Simulation summary

1. decomposition of SiH3Cl* to SiH2Cl* + H* over silicon-terminated TaSi2(10-12) with preadsorbed chlorine (9.2 atoms/nm²), surface cell area 1.53 nm²: harmonic transition-state theory on r²SCAN+rVV10//rev-vdW-DF2 (remark: the same calculation in rev-vdW-DF2 missed its lab check on clean surfaces' barriers; the surface itself rearranges; the layer rearranges into a lower form than its reference; the layer has a lower arrangement that the search missed; the barrier may be too high, as the path starts above the reactants' lowest state; counts from the reactant's rearranged layer; the top may be too high, as its layer is in a higher form than the reactant's; may include a further rebuilding of the surface; the layer is metastable) log10 of the rate constant of the forward reaction in s⁻¹ at 200 °C -5.8, log10 of the rate constant of the forward reaction in s⁻¹ at 300 °C -2.8, log10 of the rate constant of the forward reaction in s⁻¹ at 400 °C -0.7
2. a parallel bilayer of GaSe-type AlS on HfS2 midway between AbC AbbA and AbC BccB stacking, sites lettered from the bottom, anions in capitals, strained to a common lattice: r²SCAN+rVV10 (remark: not checked against measurements) energy relative to AbC AbbA stacking 16.67 meV per unit cell, interlayer distance between facing atomic planes 3.243 Å, potential step ΔV (upper minus lower vacuum) 61.8 mV
3. AlN, Si_Al–Li_Al complex, charge 0, C1 symmetry, local vibrational mode: the 2nd highest of 2, mainly a stretch of N-Li, in a phonon gap: PBEsol at r²SCAN's lattice (remark: its lab check passed, but had no case like this) mode frequency (harmonic) 581 cm^-1
4. Ge (Fd-3m) with S on 1.56% of the Ge sites (6.8×10²⁰ cm⁻³), periodic array of neutral dopants, at the undoped r2SCAN lattice, no spin-orbit coupling, conduction band edge taken at L: HSE06 on r²SCAN geometries (remark: not checked against measurements; its carriers are neither clearly free nor bound) energy separation of the Γ valley from the lowest conduction band minimum in the undoped crystal -0.042 eV, energy separation of the Δ valley at 0.81 ΓX from the conduction band edge in the undoped material 0.322 eV
5. hydroxyl-covered wurtzite-type ZnO(0001) bearing 5.6 bridge-bonded OH groups per square nanometer, surface Zn atom (bonded to 4 O; 1.3 Å below the adsorbate-free surface's top heavy atom; one of 3 alike) beside intact adsorbed SiH2I2, areal coverage of 0.92 per square nanometer: HSE06 ΔSCF on r²SCAN+rVV10 geometries (remark: its lab check passed, but had no case like this; the slab has an unscreened polarization field; the slab's own field lowers the top's lines by roughly 0.2 eV against the substrate's; its calibration, in a metal, may not carry over; at best metastable, as a reacted form is lower; a bond of the surface opens) Zn 2p3/2 BE (vs. E_vac of the adsorbate-free surface, one-point calibration to experiment) 1024.71 eV
6. amorphous HfO2 between Ti3AlC(001) electrodes, C atom (bonded to 6 Ti at 2.08 to 2.13 Å; 3.0 Å from the defect's centre; 2.0 Å into the electrode from the electrode's outer plane) at interstitial O (4.0 Å into the electrode from the electrode's outer plane) in a stack: LAK ΔSCF on r²SCAN geometries (remark: atoms' shifts narrowly missed their lab check; one small model of the interface; the stack's own moments are left out) C 1s BE (vs. EF, calibrated to one measured line) 282.17 eV, C 1s BE shift vs. the mean BE inside the defect-free electrode 0.06 eV
7. monolayer GaSe-type AlSe on a polar α-In2Se3-type Ga2Se3 monolayer, with 1×1 on 1×1 cells and the polar layer strained to fit, dipole of the polar layer oriented away from GaSe-type AlSe, placed on its sixfold side: r²SCAN+rVV10 (remark: not checked against measurements) valence band offset (GaSe-type AlSe's edge minus the polar layer's) 0.253 eV, valence band edge of GaSe-type AlSe relative to the vacuum below the polar layer -4.745 eV, conduction band offset (GaSe-type AlSe's edge minus the polar layer's) 1.001 eV, conduction band edge of GaSe-type AlSe relative to the vacuum below the polar layer -2.564 eV
8. [Sn(C2H4NO2)(OH)(H2O)] species in an aqueous medium, distorted seesaw, singlet, ligand bound by 1 amine N and 1 carboxyl O; ligand, in any protonation state: glycinate: ωB97M-V/SMD//B3LYP-D4 with no outer waters Sn IAO atomic charge 1.06 e, intrinsic atomic orbital charge on the glycinate ligand -0.52 e, partial charge on the hydroxide ligand from intrinsic atomic orbital analysis -0.62 e, q_IAO(H2O ligand) 0.08 e, maximum hydrogen IAO charge 0.420 e
9. clean Ru(0001), band of the antisymmetric C-H stretch of CH3 bonded to In (4 modes per cell) at the reacting site after the step InMe3 → InMe2* + Me*, cell area 1.0 nm²: rev-vdW-DF2 (remark: such values missed their lab check in r2SCAN+rVV10; the product may have lower forms) harmonic freq. (intensity-weighted avg.) 3046 cm^-1
10. H-terminated Si(100)-(2×1) (one H per dimer atom), etch step (*Si)2(*SiH)SiBr + Br2(g) → (*Si)2SiBr2 + *SiHBr (Br2 breaking the Si-Si dimer bond), 1.18 nm² surface cell: RPBE//r²SCAN+rVV10 (remark: r2SCAN+rVV10 missed its lab check on barriers; a lower path may exist; for an etchant aimed at that atom, though a free one may go elsewhere; the molecule's second half may instead land elsewhere or escape) reverse barrier height 1.85 eV
11. monoclinic Ga2O3, S_O–Fe_Ga complex, charge +2, spin 5/2, on the O site with 3 Ga at a mean 1.91 Å and the Ga site with 6 O at a mean 2.00 Å, about C1 symmetry, nucleus: O with 2 Ga at 1.85 to 1.87 Å and 1 Fe at 1.94 Å, 1.94 Å from the atom with the most spin: DD-PBE0 on HSE06 geometries isotropic ¹⁷O hyperfine constant A_iso -14.8 MHz, anisotropic ¹⁷O hyperfine coupling constant b (A∥ = a + 2b) 1.67 MHz, ¹⁷O quadrupolar coupling constant CQ 5.81 MHz, integrated spin magnetization in the atom's Voronoi volume 0.119 electrons
12. polar orthorhombic (Pca21) HfO2 with Y on 12.5% of the cation sites and compensating vacancies on 3.12% of the O sites, (111) film at -2% biaxial strain, one quasi-random Hf28Y4O62 cell, uniform polarization reversal with oxygen crossing the cation planes, through Pbcm: DFT-PBEsol (remark: not checked against measurements) polarisation switching barrier 174.2 meV per formula unit, E_reversed − E_initial (dopants fixed in place) 22.0 meV per formula unit, spontaneous polarisation along c, taken as half the switched charge 75.0 μC cm⁻²
13. clean 4H-SiC(11-20) surface, C atom (bonded to H and 2 C; one of 2 alike) of intact adsorbed aniline, areal coverage of 0.93 per square nanometer: r²SCAN ΔSCF on r²SCAN+rVV10 geometries (remark: not checked against measurements) core-electron binding-energy shift of C 1s relative to C bonded to H and 2 C in aniline vapour, averaged over 2 such atoms -0.28 eV, initial-state part of the C 1s shift (relative to C bonded to H and 2 C in gaseous aniline, a mean over 2 such atoms) 1.38 eV, final-state (screening) part of the C 1s shift (relative to C bonded to H and 2 C in gaseous aniline, a mean over 2 such atoms) -1.66 eV
14. loss of one I atom from adsorbed SiF3I to the surface, forming SiF3* and I*, on Si-terminated Mo5Si3(110): rev-vdW-DF2 length of the breaking Si-I bond in the transition state 2.70 Å, absolute value of the transition-state imaginary frequency, frozen slab 71 cm^-1, transition-state net Bader charge of the adsorbate -0.19 e, zero-point energy contribution to the forward activation barrier -0.02 eV
15. In2O3 (amorphous), O atom (bonded to 3 In; to 4 In without the defect; 2.57 Å from the defect) at two interstitial H from a split H2 (charge 0; as one H on metal and a hydroxyl; the metals nearest to either H are In at 1.9 Å, In at 2.1 Å, In at 2.6 Å, In at 2.6 Å and In at 3.1 Å): DFT-r2SCAN (remark: such values missed their lab check; a learned potential made the glass; includes a lasting rearrangement of the glass) NQCC C_Q for ¹⁷O 3.42 MHz, ηQ 0.45
16. N on O's site in amorphous Ga-Zn oxide (Ga:Zn = 1:1), at an O site originally bonded to Ga at 1.85 Å, Ga at 1.86 Å, Ga at 1.87 Å, Fermi level at the conduction band minimum, against ½N2 and ½O2: HSE06 (relaxed in HSE06) (remark: a learned potential made the glass; not checked against measurements, and a related check on crystals missed; one site in one model) E_f (q = +1) 6.26 eV, E_f (q = 0) 4.79 eV, E_f (q = -1) 3.50 eV
17. bare TiO2 anatase (101) surface, Si atom (bonded to N and 3 C) of intact adsorbed SiMe3(NMe2), areal coverage of 0.86 per square nanometer: PBEsol ΔSCF on r²SCAN+rVV10 geometries (remark: its lab check passed, but had no case like this) Si 2p3/2 BE (vs. E_vac of the adsorbate-free surface, one-point calibration to experiment) 106.08 eV
18. (101)-oriented alpha-cristobalite SiO2 with 4.9 Q3 Si-OH surface sites per nm², band of the symmetric N-H stretch of NH2 bonded to N and Ru (one mode per cell) at the reacting site after the step O-Ru(EtCp)* + N2H4 → O-Ru(NHNH2)* + EtCpH (earlier: Ru(EtCp)(dmpd) binds at O-H and loses dmpd as Hdmpd; dmpd = 2,4-dimethylpentadienyl), cell area 1.6 nm²: DFT-PBEsol (remark: such values missed their lab check in r2SCAN+rVV10; the product may have lower forms) harmonic normal-mode frequency 3296 cm^-1
19. clean NiSi(010) (Pnma setting, b the shortest axis), C atom (bonded to 3 H and Si; one of 3 alike) of intact adsorbed SiMe3(NMe2), areal coverage of 0.89 per square nanometer: r²SCAN ΔSCF on r²SCAN+rVV10 geometries (remark: not checked against measurements; the thin slab distorts; the surface is metastable, as it has a lower form) core-level C 1s binding-energy shift (relative to C bonded to 3 H and Si in gaseous SiMe3(NMe2), after adding the adsorbate-free surface's work function) -0.45 eV
20. single Co atom adsorbed on Ir(110): transition-state theory on PBEsol (remark: the same calculation in r2SCAN+rVV10 missed its lab check on barriers) hopping rate per path in the easiest direction at 25 °C 9.8 s⁻¹, hopping rate per path in the easiest direction at 100 °C 1900 s⁻¹, hopping rate per path in the easiest direction at 250 °C 730000 s⁻¹, hopping rate per path in the easiest direction at 400 °C 2e+07 s⁻¹
21. amorphous indium gallium zinc oxide with an atomic ratio of In:Ga:Zn = 3:1:1, O atom (bonded to 1 In, 1 Ga and 1 Zn at 1.82 to 2.13 Å), quenched, defect-free, sample ID 8: LAK on r²SCAN geometries (remark: such values missed their lab check; a learned potential made the glass) NQCC C_Q for ¹⁷O 4.06 MHz
22. surface reaction CHCHCHCHC(ads) + O(ads) → CCHCHCHC(ads) + OH(ads) on Pt(111): r²SCAN+rVV10//rev-vdW-DF2 (remark: not checked against measurements) ΔEr (each adsorbed species calculated separately) 0.04 eV
23. the gas-phase ion-pair formation e⁻ + Ru(allyl)I(CO) → RuI(CO)⁻ + allyl⁺ + e⁻: CCSD(T)//ωB97X-D3(BJ) (remark: not checked against measurements; some of this molecule's thresholds have a large triples correction) thermodynamic threshold (T = 0 K) 8.95 eV
24. gaseous Mg(EtCp)(OH), name: (ethylcyclopentadienyl)(hydroxo)magnesium: G0W0@ωB97X-D3(BJ)//ωB97X-D3(BJ) (remark: not checked against measurements) ionisation energy of occupied level 8, counted from the highest, degenerate levels grouped 13.8 eV, ionisation energy of occupied level 9, counted from the highest, degenerate levels grouped 14.9 eV, ionisation energy of occupied level 10, counted from the highest, degenerate levels grouped 15.3 eV, ionisation energy of occupied level 11, counted from the highest, degenerate levels grouped 15.5 eV, ionisation energy of occupied level 12, counted from the highest, degenerate levels grouped 16.8 eV, ionisation energy of occupied level 13, counted from the highest, degenerate levels grouped 17.7 eV
25. elementary step *Al(CH3CH(CH2)CH3) → *Al + *CH3CH(CH2)CH3 on the Al termination of Ni2Al3(10-11): RPBE//rev-vdW-DF2 (remark: this method puts whole depositions too far uphill) ΔEr (each adsorbed species calculated separately) -0.10 eV
26. amorphous indium gallium zinc oxide with an atomic ratio of In:Ga:Zn = 10:1:1, Zn atom (bonded to 4 O; 3.07 Å from the defect) at an O vacancy (charge +2; the missing O was bonded to 3 In and 1 Zn; nearest metals In at 2.0 Å, Zn at 2.2 Å, In at 2.2 Å, In at 2.9 Å and Zn at 3.1 Å): HSE06 on r²SCAN geometries (remark: such values missed their lab check; a learned potential made the glass; includes a lasting rearrangement of the glass) C_Q (e²qQ/h) of ⁶⁷Zn 17.5 MHz
27. BAs (F-43m, no. 216), under [221] uniaxial tensile stress: DFT-r2SCAN lateral strain in the [1-10] direction at 1% elongation 0.0 %, lateral strain in the [1-10] direction at 2.5% elongation -0.1 %, lateral strain in the [1-10] direction at 5% elongation -0.2 %, lateral strain in the [1-10] direction at 7.5% elongation -0.2 %, lateral strain in the [1-10] direction at 10% elongation -0.3 %, lateral strain in the [1-10] direction at 12.5% elongation -0.3 %
28. bare GaN(10-10) following fluorine adsorption, 8.1 × 10¹⁴ cm⁻² F added, 0.99 nm² surface cell: r²SCAN+rVV10 (remark: a rebuilt layer, which a real surface needn't reach) initial mean Bader charge on lifted surface Ga with 2 bonds to added F 1.55 e, mean Bader charge after the modification, lifted surface Ga bonded to 2 F of the added atoms 1.94 e
29. a (110) superlattice of perovskite SrTiO3 and SrHfO3, 2 and 2 cation planes in turn, stress-free: DFT-PBEsol (remark: not checked against measurements) ΔEf w.r.t. 0.5 SrTiO3 + 0.5 SrHfO3 (both perovskite) 69.5 meV per formula unit
30. amorphous indium gallium zinc oxide with an atomic ratio of In:Ga:Zn = 1:4:1, O atom (bonded to 3 Ga; 3.14 Å from the defect) at an O vacancy (charge +2; the missing O was bonded to 2 Ga and 1 Zn; nearest metals Zn at 2.0 Å, Ga at 2.3 Å, Ga at 2.6 Å, In at 3.0 Å and Ga at 3.7 Å): LAK on r²SCAN geometries (remark: such values missed their lab check; a learned potential made the glass; includes a lasting rearrangement of the glass) NQCC C_Q for ¹⁷O 4.58 MHz
31. monoclinic ZrO2, Ti_Zr–Hf_Zr complex, charge -2, spin 1, about C1 symmetry, nucleus: Ti with 7 O at 2.15 to 2.34 Å, part of the defect and with the most spin: PBEsol on HSE06 geometries (remark: transition-metal guests' couplings missed their lab check; much of the isotropic part may be the PAW potential's error; the orbital term is left out, and may be large) ⁴⁷Ti isotropic hyperfine coupling constant 26.4 MHz
32. gaseous Co(NH2)(iPr-amd), name: amido(N,N'-diisopropylacetamidinato)cobalt: G0W0@ωB97X-D3(BJ)//ωB97X-D3(BJ) (remark: not checked against measurements) ionisation energy of occupied level 13, counted from the highest, degenerate levels grouped 12.0 eV, ionisation energy of occupied level 14, counted from the highest, degenerate levels grouped 12.3 eV, ionisation energy of occupied level 15, counted from the highest, degenerate levels grouped 12.3 eV, ionisation energy of occupied level 16, counted from the highest, degenerate levels grouped 12.4 eV, ionisation energy of occupied level 17, counted from the highest, degenerate levels grouped 12.4 eV, ionisation energy of occupied level 18, counted from the highest, degenerate levels grouped 12.4 eV